{"compound": "Ca₄SbCl₅", "space_group": "Immm, orthorhombic", "method": "DFT-PBEsol", "remark": "doubtful", "electron effective mass [m_e]": 0.42}
{"compound": "Y₂Co₂In", "space_group": "Immm, orthorhombic", "method": "DFT-HSE06", "remark": "doubtful: the run may have ended in a false, metastable or unconverged electronic or spin state; without LO-TO splitting", "top zone-centre optical mode [1/cm]": 168}
{"compound": "Hg2Cd2Se3Te", "space_group": "Pm", "system": "-0.75% biaxial strain in the (100) plane", "method": "PET-OMAD-S+D3(BJ) (machine-learned potential)", "strain energy Es [meV/atom]": 0.820, "mean in-plane stress (negative in compression) [GPa]": -0.597}
{"compound": "GaVO₄", "space_group": "P2/c, monoclinic", "system": "with the lattice vectors of InVO₄", "method": "TPSSh", "computed VBM–CBM gap [eV]": 2.47}
{"compound": "ZrAlC₂", "space_group": "P4/mmm, tetragonal", "method": "DFT-r2SCAN", "electrical resistivity at 300 K [μΩ-cm]": 29.0}
{"compound": "SiC", "space_group": "I212121", "method": "DFT-HSE06", "computed VBM–CBM gap [eV]": 0.16, "measured": "SiC (6H, P63mc): band gap 3.0 eV (300 K)"}
{"compound": "GaBP₂", "space_group": "R3m, rhombohedral", "system": "ε_[11̄00] = +1.5%, uniaxial", "method": "HSE06+D3(BJ)", "computed VBM–CBM gap [eV]": 1.09}
{"compound": "In2Ga2Al3As7", "space_group": "R3m", "method": "PBE0-1/3+SOC", "computed lowest direct bandgap [eV]": 1.979}